Computed values

crystal  case  functional  remark  result
a-InGaZnO$_{4}$ (cooling rate 270 K/ps)  O vacancy holding one H (charge 0; as H on metal; the missing O was bonded to 1 In, 1 Ga and 2 Zn; nearest metals Ga at 1.8 Å, Zn at 1.9 Å, Zn at 2.2 Å, In at 2.4 Å and Zn at 3.4 Å)  HSE06 hybrid DFT  not checked against measurements; a learned potential made the glass; it may ionize in a larger cell  E(q) − [E(q+1) + E(q−1)]/2 (positive means charge state q is never stable) 0.92 eV
amorphous mixed oxide of indium, gallium and zinc in the atomic proportions 4:2:3  O vacancy holding one H (charge 0; as H on metal; the missing O was bonded to 2 In and 1 Zn; nearest metals Zn at 1.8 Å, In at 1.8 Å, In at 3.3 Å, Ga at 3.5 Å and In at 3.5 Å)  HSE06 hybrid DFT  not checked against measurements; a learned potential made the glass; it may ionize in a larger cell  E(q) − [E(q+1) + E(q−1)]/2 (positive means charge state q is never stable) 0.89 eV
amorphous In-Ga-Zn oxide (In:Ga:Zn = 4:1:1)  O vacancy holding one H (charge 0; as H on metal; the missing O was bonded to 3 In; nearest metals In at 1.9 Å, In at 2.3 Å, In at 2.8 Å, In at 3.1 Å and Ga at 3.1 Å)  HSE06 hybrid DFT  not checked against measurements; a learned potential made the glass; the structure isn't a minimum in HSE06; a separate and much higher structure than the next lower charge's  E(q) − [E(q+1) + E(q−1)]/2 (positive means charge state q is never stable) 2.44 eV
amorphous mixed oxide of indium, gallium and zinc in the atomic proportions 2:1:3  interstitial H (charge 0; as H on metal; nearest metals Zn at 1.6 Å, Zn at 1.7 Å, Zn at 1.9 Å, Zn at 3.2 Å and Zn at 3.2 Å)  HSE06 hybrid DFT  not checked against measurements; a learned potential made the glass; the structure isn't a minimum in HSE06  formation energy of this charge state above the mean of its two neighbours, positive if never stable, hydride only at -1 2.48 eV